Q: What does collision-limit rate theory on ωB97M-V//ωB97X-D3(BJ) give for the vapor-phase ligand metathesis of Sn(C2H5)Cl with Zn(C2H5)2 giving Sn(C2H5)2 and Zn(C2H5)Cl (remark: not checked against measurements; no saddle was found, and the real rate may be far lower)?
A: The upper-bound log₁₀[k∞(100 °C)/(cm³ molec⁻¹ s⁻¹)] is -10.2, the upper-bound log₁₀[k∞(200 °C)/(cm³ molec⁻¹ s⁻¹)] is -10.2, the upper-bound log₁₀[k∞(300 °C)/(cm³ molec⁻¹ s⁻¹)] is -10.2 and the upper-bound log₁₀[k∞(400 °C)/(cm³ molec⁻¹ s⁻¹)] is -10.2.

Q: What does r²SCAN give for P on Si's site at the Si core of the Lomer edge dislocation in SiC (F-43m, no. 216) (Burgers vector 1/2⟨110⟩, line along ⟨110⟩, glide plane (001), core structure: 5/7 ring, one defect per 12.3 Å of line) (remark: this method missed its lab check in Si; the crystal between the cell's cores is strongly sheared)?
A: The dislocation binding energy of the defect with charge +1, positive if attractive is 0.84 eV.

Q: What does r2SCAN+rVV10//rev-vdW-DF2 give for Ta(CH3)3Cl2* → Ta(CH2)(CH3)2Cl2* + H* on the Si-terminated TaSi2(10-12) surface with 3.9 N(CH3)2/nm² preadsorbed (1.53 nm² of surface per periodic cell) (remark: the same calculation in rev-vdW-DF2 missed its lab check on clean surfaces' barriers; the surface itself rearranges; the layer rearranges into a higher form than its reference, and a lower one may exist; getting through the layer probably has a higher barrier)?
A: The transition-state energy relative to the adsorbed reactant is 1.67 eV and the energy of the activated complex relative to the reactant in the gas phase is 1.11 eV.

Task: estimate the ωB97X-D3(BJ) result for the gas-phase reaction of HfI4 with CH3CH(CH3)OH to form Hf(CH3CH(CH3)O)I3 by proton transfer and HI elimination.
Answer: first reactant's reacting Hf–I bond length 2.64 Å, Mayer bond order in reactant 1 of the Hf–I bond involved in the reaction 1.26, q_Hirshfeld(Hf) in the first reactant 0.39 e, d(H–O) of the reacting bond in the second reactant 0.96 Å and Mayer bond order in reactant 2 of the H–O bond involved in the reaction 0.98

Task: estimate the PBEsol on r2SCAN geometries result for vacancy-mediated Fe diffusion in Ta2N (P-31m, no. 162) (substituting for Ta, as a complex with a vacant Ta site) (remark: not checked against measurements; activation energies built on it missed their lab check).
Answer: migration energy in the (001) plane 3.13 eV, upper-bound activation energy for migration in three dimensions 3.50 eV and highest transition-state energy among the impurity hops, referenced to the ground-state impurity–vacancy complex 2.06 eV

Q: What does r²SCAN give for NbN (Fm-3m, no. 225) (relaxed (110)[1-10] shear, constant hydrostatic P = 4 GPa, stress and strain measured from the pressurized state) (remark: not checked against measurements; in r2SCAN the structure is unstable, or nearly so, even before it's strained; earlier instabilities weren't tested)?
A: The ideal shear strength (first maximum of the true stress) is 27.9 GPa and the engineering shear strain γm corresponding to the stress maximum is 17.5 %.

Task: estimate the r2SCAN-D4/SMD//B3LYP-D4 with no outer waters result for the aqueous conversion of [NbO(C2H4NO2)(C2H5NO2)(OH)2] (distorted octahedral, singlet, ligand bound by 1 amine N and 2 carboxyl O, protonated at amine N) to [NbO(C2H4NO2)2(OH)(H2O)] (pentagonal bipyramidal, singlet, ligand bound by 2 amine N and 2 carboxyl O) (balanced by liquid water; ligand, in any protonation state: glycinate) (remark: not checked against measurements).
Answer: standard Gibbs energy change at 25 °C 9.2 kJ mol⁻¹

Task: estimate the HSE06 result for interstitial O near the interface of SiO2 on the polar faces of 4H-SiC (d = 4.6 Å into 4H-SiC, interface 1, 4H-SiC (0001) (Si face)/SiO2, q = 0: bonded to 1 C + 1 Si, q = -2: bonded to 3 Si) (remark: one site in one model; a metastable level; a charge may be bound only by the small cell; this method missed its lab check).
Answer: defect level (-1/-2) above EV of 4H-SiC 2.36 eV, ε(-1/-2) relative to the conduction band minimum of 4H-SiC, measured downward 0.78 eV, (-1/-2) charge transition level above the VBM of amorphous SiO2 4.47 eV and trap level (-1/-2) below EC of a-SiO2 3.00 eV

Q: What does HSE06 on r2SCAN geometries give for an O atom (bonded to 2 In and 1 Ga; 2.48 Å from the defect) at an O vacancy (charge +2; the missing O was bonded to 2 In and 1 Ga; nearest metals Ga at 2.2 Å, In at 2.3 Å, In at 2.4 Å, Zn at 3.0 Å and In at 3.0 Å) in amorphous InGaZnO_x (In/Ga/Zn molar ratio 4/1/1) (remark: such values missed their lab check; a learned potential made the glass; includes a lasting rearrangement of the glass)?
A: The oxygen-17 quadrupolar coupling C_Q is 5.16 MHz.

Task: estimate the r2SCAN+rVV10 result for a C atom (in C5H14OSbSeSi; bonded to 3 H and Si; one of 3 alike) of the adsorbed product of the step O-Sb(OEt)2* + Se(SiMe3)2 → O-Sb(OEt)(Se(SiMe3))* + SiMe3(OEt) (earlier: Sb(OEt)3 binds at O-H and loses OEt as EtOH) on α-cristobalite SiO2(101) slab with single (Q3) silanols at a coverage of 4.9 nm⁻² (coverage = 0.61/nm2) (remark: the product may have lower forms).
Answer: C–H bond length 1.09 Å, C–Si bond length 1.87 Å and height along the surface normal, measured from the adsorbate-free slab's topmost heavy atom 4.2 Å

Q: What does harmonic transition-state theory on r2SCAN+rVV10//rev-vdW-DF2 give for the reaction Ni(cyclo[CCHCHCHCH])(Cp)* → Ni(Cp)* + cyclo[CCHCHCHCH]* on Al-terminated Ni2Al3(10-11) (remark: the same calculation in rev-vdW-DF2 missed its lab check on barriers; the barrier may be too low, as DFT didn't follow the whole path)?
A: The log₁₀ of the forward rate constant kf (s⁻¹) at 200 °C is 9.5, the log₁₀ of the forward rate constant kf (s⁻¹) at 300 °C is 10.3, the log₁₀ of the forward rate constant kf (s⁻¹) at 400 °C is 10.8 and the base-10 logarithm of the per-site reverse rate constant in s⁻¹ at 300 °C and unit coverages is 2.7.

Task: estimate the r²SCAN result for Y on Al's site at the threading screw (c-type) dislocation in AlN (P63mc, no. 186) (b = [0001], line direction [0001], lowest-energy core found, one defect every 10.0 Å along the line) (remark: this method missed its lab check in Si).
Answer: dislocation binding energy of the defect with charge 0, positive if attractive 4.11 eV

Task: estimate the r²SCAN result for an O atom (bonded to 1 In, 1 Ga and 1 Zn; 3.70 Å from the defect) at an O vacancy holding one H (charge -1; as H on metal; the missing O was bonded to 3 In and 1 Zn; nearest metals Zn at 2.1 Å, In at 2.3 Å, In at 2.5 Å, In at 2.5 Å and In at 2.8 Å) in low-density amorphous InGaZnO4 (5.53 g/cm³) (remark: not checked against measurements; a learned potential made the glass; it may ionize in a larger cell; metals trap two of the electrons, and in HSE06 such forms are almost never as stable as charge +1; without the cell's charged background, about 0.2 eV higher per unit of positive charge; with the core hole its sign may differ).
Answer: initial-state contribution to the O 1s binding energy shift from the average over O atoms in the defect-free film -0.07 eV and ΔEB(O 1s, initial state) with respect to the same site in the defect-free cell -0.04 eV

Q: What does LAK on r2SCAN geometries give for an O atom (bonded to 2 Ga and 1 Zn; 3.43 Å from the defect) at an O vacancy holding one H (charge +1; as H on metal; the missing O was bonded to 2 In and 1 Ga; nearest metals In at 1.9 Å, In at 2.1 Å, Ga at 2.8 Å, Zn at 3.3 Å and Ga at 3.4 Å) in amorphous InGaZnO_x (In/Ga/Zn molar ratio 1/3/2) (remark: such values missed their lab check; a learned potential made the glass)?
A: The oxygen-17 quadrupolar coupling C_Q is 5.25 MHz.

Q: What does HSE06-D3(BJ)//r2SCAN+rVV10 give for the reaction GaEt3 → GaEt2* + Et* (dissociative adsorption) on bare monoclinic HfO2(-111) (cell cross-section 1.31 nm² parallel to the surface) (remark: not checked against measurements)?
A: The adsorption energy before reaction (negative if bound) is -2.02 eV, the product energy referenced to the separated reactants is -1.55 eV and the best-site reaction energy, separated reactants to product (best of the sites found) is -1.82 eV.

Q: What does rev-vdW-DF2//r2SCAN+rVV10 give for the etch step (*Si)SiCl3 → *SiCl + SiCl2(g) (SiCl2 leaving; once the site has reacted with 2 HCl) on Si0.5Ge0.5(100)-(2×1):Cl (one Cl per dimer atom) (the Si atom with initial neighbours Cl 2.04 Å, Cl 2.04 Å, Cl 2.04 Å, Si 2.38 Å, cleaving both its 2.04 Å and its 2.38 Å bond, 1.22 nm² slab cell) (remark: not checked against measurements; includes the strain of a crowded layer; may include the relief of strain in an etched pit; one random arrangement of the alloy)?
A: The reaction energy to the adsorbed products, before desorption is 0.99 eV.

Q: What does transition-state theory on PBE0-D3(BJ) on r2SCAN+rVV10 geometries give for one HF molecule in GeS2 in non-crystalline form (remark: not checked against measurements; a learned potential made the glass; may hold only below about 10^4 Pa; uncertain by an order of magnitude or more; a real film may be far more permeable)?
A: The decadic logarithm of the gas permeability coefficient in mol/(m s Pa), low-concentration limit, 25 °C, median of 5 model cells is -13.8.

Task: estimate the ωB97M-V//ωB97X-D3(BJ) result for the vapor-phase conversion of Al(C2H5)3 and CF3 into Al(C2H4)(C2H5)2 and CHF3 by an abstraction mechanism.
Answer: enthalpy of reaction at 298 K -85.4 kJ mol⁻¹, ΔGr at 1 bar and 100 °C -82.3 kJ mol⁻¹, ΔGr at 1 bar and 200 °C -82.1 kJ mol⁻¹, ΔGr at 1 bar and 300 °C -82.2 kJ mol⁻¹ and ΔGr at 1 bar and 400 °C -82.4 kJ mol⁻¹

Task: estimate the HISS result for nitrogen substituting for silicon with added hydrogen close to the interface between Si4O5N2 and Si(001) (2.1 Å from interface 1 on the Si side) (remark: one site in one model; includes a wider rearrangement of the stack; the defect moves or rebonds away from this site; its rebonding leaves an atom further out short of a bond; its depth differs with its charge; not checked against measurements).
Answer: energy required to remove the H atom to a free neutral atom at fixed defect charge -1 2.07 eV

Q: What does LAK on r2SCAN geometries give for a Ga atom (bonded to 5 O at 1.84 to 2.19 Å) in amorphous In-Ga mixed oxide with a molar In-to-Ga ratio of 1:2 (quenched, defect-free, sample ID 7) (remark: such values missed their lab check; a learned potential made the glass)?
A: The ⁷¹Ga quadrupolar coupling constant C_Q is 36.3 MHz.

Q: What does RPBE give for Ti diffusion along the (21-31) twin boundary in hcp Ru (remark: the same calculation in r2SCAN missed its lab check)?
A: The ΔE_sub of Ti relative to the most stable Ti state there is 0.00 eV, the relative stability of the Ti_Ru–V_Ru pair (energy above the most stable Ti state there) is 0.89 eV and the excess energy of interstitial or interstitialcy Ti over the most favorable Ti state there is 1.34 eV.

Task: estimate the binary-encounter-Bethe (BEB) theory on G0W0 levels//ωB97X-D3(BJ) result for gaseous c-C4H3F5 (name: 1,1,2,2,3-pentafluorocyclobutane) (remark: not checked against measurements).
Answer: electron-impact ionisation rate coefficient for Maxwellian electrons at kT = 2 eV 5.1e-17 m³/s, electron-impact ionisation rate coefficient for Maxwellian electrons at kT = 3 eV 7.1e-16 m³/s, electron-impact ionisation rate coefficient for Maxwellian electrons at kT = 5 eV 7.4e-15 m³/s and electron-impact ionisation rate coefficient for Maxwellian electrons at kT = 10 eV 5.6e-14 m³/s

Q: What does HSE06 give for a N substitutional on O in rutile SnO2 (P42/mnm, no. 136) (total magnetic moment 2 μB for q = +3 and 1 μB for q = +2) (remark: it has rearranged away from the named sites; one charge is never the lowest (negative U); from an extrapolated curve; such barriers missed their lab check, and real ones can be far lower)?
A: The classical thermal barrier for electron capture from the 1D configuration-coordinate model, starting charge state +3 is 0.04 eV.

Task: estimate the r²SCAN result for the 21 O atoms (those within 4 Å of the defect) at an O vacancy with one H 4.6 Å away (charge -1; as H on metal; the missing O was bonded to 3 In and 1 Zn; the metals nearest to the vacant site are In at 1.7 Å, In at 2.3 Å, In at 2.5 Å, In at 2.5 Å and Zn at 3.5 Å) in amorphous In-Zn mixed oxide with a molar In-to-Zn ratio of 1:1 (remark: not checked against measurements; a learned potential made the glass; it may ionize in a larger cell; metals trap two of the electrons, and in HSE06 such forms are almost never as stable as charge +1; without the cell's charged background, about 0.2 eV higher per unit of positive charge).
Answer: average O 1s XPS binding-energy shift (initial-state approximation, referenced to the same atoms without the defect) -0.12 eV

Q: What does HSE06 on r2SCAN geometries give for Pb on Ge's site at the 90° Shockley partial in Ge (Fd-3m, no. 227) (Burgers vector 1/6⟨112⟩, line along ⟨110⟩, glide plane (111), core structure: glide set, with the double-period reconstruction, one defect per 16.1 Å of line) (remark: the same calculation in r2SCAN missed its lab check in Si; an electronic state is unsure)?
A: The dislocation binding energy of the defect with charge 0, positive if attractive is 0.49 eV.

Task: estimate the r2SCAN+rVV10//rev-vdW-DF2 result for the reaction Si2Cl6* → 2 SiCl3* on Si-terminated IrSi(011) (axes b < a < c) precovered with 19.1 Ir per nm² (1.57 nm² of surface per periodic cell) (remark: the same calculation in rev-vdW-DF2 missed its lab check on clean surfaces' barriers; DFT didn't follow the whole path; the saddle is mainly another motion than the bond's breaking; it binds differently on the clean surface; the clean surface's value is doubtful).
Answer: change in apparent activation energy relative to the clean surface, both measured from the gas phase -0.60 eV

Task: estimate the HSE06 on r2SCAN geometries result for a Ga atom (neighbours O at 1.83, 1.84, 1.86 and 1.95 Å; nearest metal Zn at 2.77 Å; 4.62 Å from the defect) at an O vacancy holding one H (charge 0; as H on metal; the missing O was bonded to 1 Ga and 2 Zn; nearest metals Ga at 1.7 Å, Zn at 2.0 Å, Zn at 2.1 Å, Ga at 2.9 Å and Zn at 3.3 Å) in amorphous Ga-Zn oxide (Ga:Zn = 1:1) (remark: a learned potential made the glass; it may ionize in a larger cell; this form is never the stable one in HSE06).
Answer: s-projected atomic spin population (PAW sphere) 0.004 electrons, p contribution to the atom's net spin in its projector augmented-wave (PAW) sphere 0.002 electrons and l = 2 spin population in the atom's PAW augmentation sphere 0.000 electrons

Q: What does r²SCAN give for an O atom (bonded to 3 In and 1 Ga; 3.28 Å from the defect) at interstitial H (charge -1; as H on metal; nearest metals In at 1.9 Å, In at 2.0 Å, Zn at 2.7 Å, Ga at 2.9 Å and In at 3.4 Å) in amorphous InGaZnO_x (In/Ga/Zn molar ratio 3/1/1) (remark: such values missed their lab check; a learned potential made the glass; usually not the lowest form at this charge)?
A: The oxygen-17 quadrupolar coupling C_Q is 3.79 MHz and the quadrupolar asymmetry is 0.57.

Q: What does HSE06 on r2SCAN+rVV10 geometries give for wurtzite-structure ZnO with 8.33% of its cation sites occupied by Ca (biaxially strained (+2%) (0001) film, single Zn44Ca4O48 SQS, coherent polarization reversal through the layered hexagonal phase)?
A: The calculated Eg (at the transition state) is 3.1 eV.

Task: estimate the LAK on r2SCAN geometries result for an In atom (bonded to 5 O; 2.57 Å from the defect) at interstitial H (charge -1; as a hydroxyl; nearest metals Zn at 2.6 Å, Zn at 2.6 Å, In at 2.6 Å, In at 2.6 Å and Ga at 2.7 Å) in amorphous InGaZnO_x (In/Ga/Zn molar ratio 5/1/3) (remark: such values missed their lab check, which had only other elements; a learned potential made the glass; metals trap two of the electrons, and in HSE06 such forms are almost never as stable as charge +1; includes a lasting rearrangement of the glass; the sign means little, as η is near 1).
Answer: ¹¹⁵In C_Q -180 MHz

Q: What does r2SCAN+rVV10 give for a ferroelectric Pca2_1 HfO2(001) film sandwiched between Mo(110) electrodes under short-circuit conditions (8 cation planes thick, bcc Mo strained to fit the film, abrupt single-domain model, polarization counted from cubic fluorite, with 1/2 O added for each outermost cation at its top interface, at the top electrode) (remark: this method missed its lab check; includes any change in the interface's bonding)?
A: The electron barrier change ΔΦn upon polarization switching (away from the electrode minus toward it) is 0.11 eV and the effective interfacial screening length is 0.008 Å.

Task: estimate the RPBE result for a single Mn adatom at a B step (with a triangular microfacet) of Al(111) (remark: the same calculation in r2SCAN+rVV10 missed its lab check on metal adatoms; the adatom is metastable, as it's lower once it enters or rearranges the surface).
Answer: step-foot adsorption energy, E_ads = E(slab+atom) − E(slab) − E(atom) -2.686 eV